MgGa2O4 (space group Pnma) by HSE06+BSE => index of refraction at 589 nm (excitons included) 2.020; vs measured: MgGa2O4 (spinel, Fd-3m): refractive index 1.869 (single crystal, at 800 nm, ellipsometry)